Simulation summary

1. antimonselite (Sb2Se3), Sn-for-Se substitution, at the 4c position, 3 × Sb at ⟨d⟩ = 2.87 Å: DD-RSH-CAM (remark: a further charge may be stable) most positive stable charge state 4 e
2. the second transition state in the aqueous cleavage of the Ge-Si bond of GeH(OH)2-SiH3 (a cluster model of SiGe) by water (helped by NH3), 3 further explicit waters, etchant at 1 mol/L, associative path; at this point: Ge-Si breaks: B3LYP-D4/C-PCM Ge-Si bond distance (bond to the leaving group) 3.364 Å, imaginary-mode frequency νi (magnitude) 96 1/cm
3. Ir(111) with a quarter monolayer of O adsorbed at fcc hollows in a (2×2) pattern, surface Ir atom (bonded to 9 Ir, and to Cl of the adsorbate; 1.2 Å below the adsorbate-free surface's top heavy atom; one of 2 alike) beside intact adsorbed MoCl5, surface coverage 0.98 nm⁻²: r2SCAN on r2SCAN+rVV10 geometries (remark: may be in another magnetic state; at best metastable, as a reacted form is lower; a bond of the surface opens) Bader charge on Ir in the ground state 0.10 e, Q_Bader of Ir (final state, incl. core-hole charge) -0.06 e, spread of the Ir 4f7/2 initial-state shifts across like atoms (highest minus lowest) 0.22 eV
4. HfO2 (space group #29), complex formed by a N-for-O substitution and a H interstitial, charge +1, spin 1/2, on the O site with 3 Hf at a mean 2.10 Å, about C1 symmetry, nucleus: N with 1 H at 1.02 Å and 3 Hf at 2.13 to 2.49 Å, part of the defect and with the most spin: r2SCAN on HSE06 geometries (remark: this charge is never the stable one; the electron may be partly the host's own; in a test radical the isotropic part was over 25% off the all-electron value) isotropic part of the nitrogen-14 hyperfine tensor 36.4 MHz, ¹⁴N dipolar HFCC A_dip (A∥ = A_iso + 2A_dip) 31.8 MHz
5. bare (11-20) face of 4H-SiC, C atom (bonded to 3 H and C) of intact adsorbed EtSH, surface coverage 0.93 nm⁻²: r2SCAN+rVV10 (remark: at best metastable, as a reacted form is lower) C-H bond distance 1.09 Å, bonded C–C distance 1.51 Å, vertical position with respect to the top non-H surface atom prior to adsorption 3.3 Å
6. ethanol/Nb(110) adsorption system with a clean substrate surface, associative (non-dissociative) adsorption at 0.81 nm⁻²: rev-vdW-DF2 (remark: at best metastable, as a reacted form is lower in r2SCAN+rVV10) d_min(O_ads-Nb_surf) 2.41 Å
7. fivefold site of GaF3(01-12), reaction Ga(OiPr)* + 2 F* → Ga vacancy + GaF2(OiPr)(g) at a top Ga atom (originally bonded to 5 F), simulation cell with a 2.01 nm² cross-section parallel to the surface: ωB97M-V//r2SCAN+rVV10 (remark: not checked against measurements) desorption energy of the volatile etch product 5.04 eV
8. ZrO2 (polar orthorhombic Pca2₁) doped with Lu on 6.25% of the cation sublattice and charge-balanced by vacancies on 1.56% of O sites, +2% biaxially strained (001) film, disorder represented by a single Zr30Lu2O63 SQS, concerted polarization flip, polar and spacer layers exchanging roles: r2SCAN (remark: the same calculation in r2SCAN+rVV10 missed its lab check; real films switch at far lower fields) forward intrinsic coercive field (maximum-slope estimate from the switching path) 20.0 MV/cm, ideal coercive field from the steepest point of the switching energy profile, backward 30.3 MV/cm
9. a 2-atom Ti cluster on bare Si(100), with buckled dimers (p(2×2)), lowest form found, unreacted with the surface: PBEsol (remark: the same calculation in r2SCAN+rVV10 missed its lab check; may include a change of the surface itself; an atom lies within the surface; the intact adatom is only metastable; rests on an intact structure that is metastable against reacting with the surface; the flat form isn't level) cluster binding energy per atom vs. separated adatoms on the surface (positive = bound) -0.48 eV, E_detach (one atom to an isolated adatom) -0.95 eV
10. the gas-phase dissociative electron attachment e⁻ + YH(NMe2)2 → Y(NMe2)2 + H⁻: r2SCAN-D4//ωB97X-D3(BJ) (remark: not checked against measurements) 0 K thermochemical threshold energy 2.27 eV
11. α-PdCl2(110), top Pd atom (originally bonded to 4 Cl) carrying 2 CH3CN, simulation cell with a 1.55 nm² cross-section parallel to the surface: r2SCAN+rVV10 (remark: a state may be metastable) QTAIM charge of the Pd atom 0.89 e, sum of the Bader charges of the ligands 0.23 e, Pd atom outward displacement 1.53 Å, smallest bond length linking the palladium atom to the surface 2.30 Å, no. of Pd-surface bonds left 2
12. reaction MoCp2Cl2* → MoCp2Cl* + Cl* on Mo(110) precovered with 11.4 Si per nm², 1.75 nm² of surface per periodic cell: rev-vdW-DF2 (remark: this method missed its lab check on clean surfaces' barriers; the surface itself rearranges) reaction barrier measured from the adsorbed reactant 0.22 eV
13. HgI2(s) → HgI2(g), layered, space group P42/nmc, Z = 2 per primitive cell: r2SCAN-D4//rev-vdW-DF2 (remark: the same calculation in rev-vdW-DF2 missed its lab check on differences between like compounds; the volume may be wrong, to judge by measurements) sublimation energy excluding zero-point and thermal contributions 79.0 kJ/mol, sublimation enthalpy ΔH_sub at 298 K 75.4 kJ/mol, ΔE_disp (D4 part of the static sublimation energy) 30.3 kJ/mol
14. amorphous InGaZnO_x (In/Ga/Zn molar ratio 4/1/1), O atom (bonded to 3 In; 3.47 Å from the defect) at interstitial H (charge +1; as a hydroxyl; nearest metals Zn at 2.5 Å, In at 2.6 Å, In at 2.6 Å, In at 3.3 Å and Zn at 3.4 Å): r2SCAN (remark: such values missed their lab check; a learned potential made the glass) C_Q(¹⁷O) 5.31 MHz, electric field gradient asymmetry parameter 0.58
15. cadmoselite (CdSe), Rh-for-Cd substitution: HSE06 zero-phonon line for electron capture in charge state +1 1.37 eV, structural relaxation energy after a defect of charge +1 captures an electron 0.30 eV, mean energy of the phonons coupled to electron capture by a center of charge +1 21 meV, lower limit of the Huang-Rhys parameter for electron capture at q = +1 14.2, classical electron capture barrier ΔEb (initial charge +1) 0.93 eV, free-to-bound emission peak (radiative electron capture, initial q = +1) 1.06 eV
16. product complex of the gas-phase ligand exchange Ir(acac)(cod) + Al(CH3)2Cl → Ir(cod)Cl + Al(acac)(CH3)2, singlet; acac: acetylacetonate, cod: 1,5-cyclooctadiene: ωB97X-D3(BJ) iridium–oxygen distance for the bond that the reaction cleaves 3.37 Å, Mayer bond index of the Ir-O bond that the reaction cleaves 0.00, aluminum–chlorine distance for the bond that the reaction cleaves 2.50 Å, Mayer bond index of the Al-Cl bond that the reaction cleaves 0.47, Ir–Cl separation for the bond created by the reaction 2.36 Å, Mayer bond order of the new Ir–Cl bond made by the reaction 0.58